{"compound": "orthorhombic Mo₃Au₅", "space_group": "Pmm2", "system": "with the lattice vectors of Mo₃Pd₅", "method": "AM05", "density of states within about 0.2 eV of the Fermi level [states/eV per atom]": 0.588}
{"compound": "trigonal SrCuTeO₆", "space_group": "P-31c", "system": "biaxially strained by +2.4% in the (0001) plane", "method": "DFT-r2SCAN", "strain normal to the (0001) plane [%]": -2.268}